DFT results

ωB97M-V/SMD//B3LYP-D4 with 12 explicit outer waters run on aqueous equilibrium [Fe(CN)5(H2O)]³⁻ + CN⁻ ⇌ [Fe(CN)6]⁴⁻ + H2O, ligand, in any protonation state: cyanide (remark: this method missed its lab check; the method's mean absolute error on like measurements is 1.8 log units; a species may have a lower form) finished: log10 of the binding constant at 25 °C = 6.7, standard Gibbs energy of reaction at 25 °C = -38.1 kJ/mol
r2SCAN-D4/SMD//B3LYP-D4 with 12 explicit outer waters run on [Fe(H2O)6]3+ + C6H4NO2- = [Fe(C6H4NO2)(H2O)4]2+ + 2 H2O (aqueous), ligand, in any protonation state: picolinate (remark: the same calculation in ωB97M-V/SMD missed its lab check; the method's mean absolute error on like measurements is 1.9 log units) finished: log10 of the binding constant at 25 °C = 9.8
ωB97M-V/SMD//B3LYP-D4 with 12 explicit outer waters plus a DLPNO-CCSD(T) correction found without them run on the aqueous equilibrium [Co(NH3)4(H2O)2]³⁺ + NH3 ⇌ [Co(NH3)5(H2O)]³⁺ + H2O (remark: the same calculation in ωB97M-V/SMD missed its lab check; the method's mean absolute error on like measurements is 2.3 log units) finished: log10 of the binding constant at 25 °C = 6.1
ωB97M-V/SMD//B3LYP-D4 with 12 explicit outer waters plus a DLPNO-CCSD(T) correction found without them run on reaction [Ru(H2O)6]²⁺ + C3H3N2⁻ ⇌ [Ru(C3H4N2)(OH)(H2O)4]⁺ + H2O in aqueous solution, ligand, in any protonation state: imidazole (remark: the same calculation in ωB97M-V/SMD missed its lab check; the method's mean absolute error on like measurements is 2.3 log units; a structure keeps a stray imaginary mode) finished: log10 of the binding constant at 25 °C = 18.0
ωB97M-V/SMD//B3LYP-D4 with no outer waters run on aqueous-phase ligand substitution [Pb(H2O)6]²⁺ + NO3⁻ → [Pb(NO3)(H2O)4]⁺ + 2 H2O, ligand, in any protonation state: nitrate (remark: this method missed its lab check; the method's mean absolute error on like measurements is 8.1 log units) finished: log10 of the binding constant at 25 °C = 1.1, standard Gibbs energy of reaction at 25 °C = -6.1 kJ/mol
DLPNO-CCSD(T)/CBS//B3LYP-D4 plus ωB97M-V/SMD solvation with no outer waters run on the aqueous equilibrium [Hg(H2O)6]²⁺ + C5H7O2⁻ ⇌ [Hg(C5H7O2)(H2O)]⁺ + 5 H2O, ligand, in any protonation state: acetylacetonate (remark: the same calculation in ωB97M-V/SMD missed its lab check; the method's mean absolute error on like measurements is 9.5 log units) finished: log10 of the binding constant at 25 °C = 29.5
r2SCAN-D4/SMD//B3LYP-D4 with 12 explicit outer waters run on [In(H2O)6]3+ + C5H10NO2S- = [In(C5H10NO2S)(H2O)4]2+ + 2 H2O (aqueous), ligand, in any protonation state: L-methioninate (remark: the same calculation in ωB97M-V/SMD missed its lab check; the method's mean absolute error on like measurements is 1.9 log units) finished: log10 of the binding constant at 25 °C = 7.8
PBE0-D3(BJ)/SMD//B3LYP-D4 with 12 explicit outer waters run on the aqueous equilibrium [FeF3(H2O)3] + F⁻ ⇌ [FeF4(H2O)2]⁻ + H2O (remark: the same calculation in ωB97M-V/SMD missed its lab check; the method's mean absolute error on like measurements is 2.2 log units) finished: log10 of the binding constant at 25 °C = 1.5
r2SCAN-D4/SMD//B3LYP-D4 with no outer waters run on reaction [Co(H2O)6]²⁺ + C6H4N3⁻ ⇌ [Co(C6H4N3)(H2O)5]⁺ + H2O in aqueous solution, ligand, in any protonation state: benzotriazole (remark: the same calculation in ωB97M-V/SMD missed its lab check; the method's mean absolute error on like measurements is 8.8 log units) finished: log10 of the binding constant at 25 °C = 8.5
PBE0-D3(BJ)/SMD//B3LYP-D4 with no outer waters run on the aqueous equilibrium [Cd(HO2)(H2O)5]⁺ + HO2⁻ ⇌ [Cd(HO2)2(H2O)4] + H2O, ligand, in any protonation state: peroxide (remark: the same calculation in ωB97M-V/SMD missed its lab check; the method's mean absolute error on like measurements is 8.8 log units; a structure keeps a stray imaginary mode) finished: log10 of the binding constant at 25 °C = 6.9
ωB97M-V/C-PCM//B3LYP-D4 with no outer waters run on the aqueous equilibrium [Al(C3H2O4)(H2O)4]⁺ + C3H2O4²⁻ ⇌ [Al(C3H2O4)2(H2O)2]⁻ + 2 H2O, ligand, in any protonation state: malonate (remark: the same calculation in ωB97M-V/SMD missed its lab check) finished: log10 of the binding constant at 25 °C = 28.6
LC-ωPBE-D3(BJ)/SMD//B3LYP-D4 with no outer waters run on stepwise complex formation reaction [AlF(H2O)5]²⁺ + F⁻ ⇌ [AlF2(H2O)4]⁺ + H2O in aqueous medium (remark: the same calculation in ωB97M-V/SMD missed its lab check; the method's mean absolute error on like measurements is 8.8 log units) finished: log10 of the binding constant at 25 °C = 22.7
DLPNO-CCSD(T)/CBS//B3LYP-D4 plus ωB97M-V/SMD solvation with no outer waters run on the aqueous equilibrium [Au(H2O)4]³⁺ + SO4²⁻ ⇌ [Au(HSO4)(OH)(H2O)2]⁺ + H2O, ligand, in any protonation state: sulfate (remark: the same calculation in ωB97M-V/SMD missed its lab check; the method's mean absolute error on like measurements is 9.5 log units) finished: log10 of the binding constant at 25 °C = 33.5
PBE0-D3(BJ)/SMD//B3LYP-D4 with no outer waters run on aqueous complex formation ([Zn(C2H8N2)(H2O)4]^2+ + C2H8N2 = [Zn(C2H8N2)2(H2O)2]^2+ + 2 H2O), ligand, in any protonation state: ethylenediamine (remark: the same calculation in ωB97M-V/SMD missed its lab check; the method's mean absolute error on like measurements is 8.8 log units) finished: log10 of the binding constant at 25 °C = 10.9
ωB97M-V/SMD//B3LYP-D4 with no outer waters run on aqueous complex formation ([Sn(H2O)5]^2+ + C3H4N2 = [Sn(C3H4N2)(H2O)3]^2+ + 2 H2O), ligand, in any protonation state: imidazole (remark: this method missed its lab check; the method's mean absolute error on like measurements is 8.1 log units) finished: log10 of the binding constant at 25 °C = 5.1, standard Gibbs energy of reaction at 25 °C = -29.3 kJ/mol
LC-ωPBE-D3(BJ)/SMD//B3LYP-D4 with no outer waters run on aqueous complexation reaction [Ru(H2O)6]³⁺ + C2H3N4⁻ = [Ru(C2H4N4)(OH)(H2O)4]²⁺ + H2O, ligand, in any protonation state: 3-amino-1,2,4-triazole (remark: the same calculation in ωB97M-V/SMD missed its lab check; the method's mean absolute error on like measurements is 8.8 log units) finished: log10 of the binding constant at 25 °C = 34.0